Pd3Au2Zn (Cmmm) | r2SCAN | palladium 4d density of states at the Fermi energy per eV per palladium atom: 0.15 | gold 5d density of states at the Fermi energy per eV per gold atom: 0.088 | zinc 3d density of states at the Fermi energy per eV per zinc atom: 0.004
CaMn2PuO6 (Cm) | r2SCAN+U | calcium 3d density of states at the Fermi energy per eV per calcium atom: 0.013 | manganese 3d density of states at the Fermi energy per eV per manganese atom: 0.26 | plutonium 6d density of states at the Fermi energy per eV per plutonium atom: 0.041 | plutonium 5f density of states at the Fermi energy per eV per plutonium atom: 2.79 | oxygen 2p density of states at the Fermi energy per eV per oxygen atom: 0.11
Co28Al (I-43m) | r2SCAN | cobalt 3d density of states at the Fermi energy per eV per cobalt atom: 0.54 | aluminum 3p density of states at the Fermi energy per eV per aluminum atom: 0.28
Lu2Mo2C3 (C2/m) | r2SCAN | lutetium 5d density of states at the Fermi energy per eV per lutetium atom: 0.27 | lutetium 4f density of states at the Fermi energy per eV per lutetium atom: 0.007 | molybdenum 4d density of states at the Fermi energy per eV per molybdenum atom: 0.53 | carbon 2p density of states at the Fermi energy per eV per carbon atom: 0.12
Ba3Ce2ThBi6 (C2/m) | r2SCAN+rVV10 | barium 5d density of states at the Fermi energy per eV per barium atom: 0.099 | cerium 5d density of states at the Fermi energy per eV per cerium atom: 0.036 | cerium 4f density of states at the Fermi energy per eV per cerium atom: 0.90 | thorium 6d density of states at the Fermi energy per eV per thorium atom: 0.036 | thorium 5f density of states at the Fermi energy per eV per thorium atom: 0.099 | bismuth 6s density of states at the Fermi energy per eV per bismuth atom: 0.003
TiPt4Zn2Ga (P4/mmm) | r2SCAN | titanium 3d density of states at the Fermi energy per eV per titanium atom: 0.91 | platinum 5d density of states at the Fermi energy per eV per platinum atom: 0.18 | zinc 3d density of states at the Fermi energy per eV per zinc atom: 0.006 | gallium 4s density of states at the Fermi energy per eV per gallium atom: 0.051 | gallium 4p density of states at the Fermi energy per eV per gallium atom: 0.21
LaPtCu2 (R3m) | r2SCAN | lanthanum 5d density of states at the Fermi energy per eV per lanthanum atom: 0.57 | lanthanum 4f density of states at the Fermi energy per eV per lanthanum atom: 0.061 | platinum 5d density of states at the Fermi energy per eV per platinum atom: 0.18 | copper 3d density of states at the Fermi energy per eV per copper atom: 0.10
Pd4AuAs (C2/m) | r2SCAN | palladium 4d density of states at the Fermi energy per eV per palladium atom: 0.32 | gold 5d density of states at the Fermi energy per eV per gold atom: 0.096 | arsenic 4s density of states at the Fermi energy per eV per arsenic atom: 0.071 | arsenic 4p density of states at the Fermi energy per eV per arsenic atom: 0.40
MgCo6As3P (Amm2) | r2SCAN | cobalt 3d density of states at the Fermi energy per eV per cobalt atom: 0.47 | arsenic 4s density of states at the Fermi energy per eV per arsenic atom: 0.015 | arsenic 4p density of states at the Fermi energy per eV per arsenic atom: 0.14 | phosphorus 3p density of states at the Fermi energy per eV per phosphorus atom: 0.17
PdBr3F (C2/m) | r2SCAN | palladium 4d density of states at the Fermi energy per eV per palladium atom: 0.26 | bromine 4p density of states at the Fermi energy per eV per bromine atom: 0.26 | fluorine 2p density of states at the Fermi energy per eV per fluorine atom: 0.005
Ag2GaSnTe4 (Fmm2) | r2SCAN+rVV10 | tellurium 5p density of states at the Fermi energy per eV per tellurium atom: 0.28
AcCoGeH (P4/nmm) | r2SCAN | actinium 6d density of states at the Fermi energy per eV per actinium atom: 0.51 | actinium 5f density of states at the Fermi energy per eV per actinium atom: 0.088 | cobalt 3d density of states at the Fermi energy per eV per cobalt atom: 0.66 | germanium 4s density of states at the Fermi energy per eV per germanium atom: 0.012 | germanium 4p density of states at the Fermi energy per eV per germanium atom: 0.24 | hydrogen 1s density of states at the Fermi energy per eV per hydrogen atom: 0.017
Y6AlSe3S2 (C2/m) | r2SCAN | yttrium 4d density of states at the Fermi energy per eV per yttrium atom: 0.63 | aluminum 3p density of states at the Fermi energy per eV per aluminum atom: 0.29 | selenium 4p density of states at the Fermi energy per eV per selenium atom: 0.077 | sulfur 3p density of states at the Fermi energy per eV per sulfur atom: 0.056
vanadium monoarsenide (Cmcm) | r2SCAN | vanadium 3d density of states at the Fermi energy per eV per vanadium atom: 0.47 | arsenic 4s density of states at the Fermi energy per eV per arsenic atom: 0.006 | arsenic 4p density of states at the Fermi energy per eV per arsenic atom: 0.094
Nb2WSi6 (C222) | r2SCAN | niobium 4d density of states at the Fermi energy per eV per niobium atom: 0.67 | tungsten 5d density of states at the Fermi energy per eV per tungsten atom: 0.52 | silicon 3p density of states at the Fermi energy per eV per silicon atom: 0.074
BaRh2B2N (I4/mmm) | r2SCAN | barium 5d density of states at the Fermi energy per eV per barium atom: 0.11 | rhodium 4d density of states at the Fermi energy per eV per rhodium atom: 0.33 | boron 2p density of states at the Fermi energy per eV per boron atom: 0.11 | nitrogen 2p density of states at the Fermi energy per eV per nitrogen atom: 0.057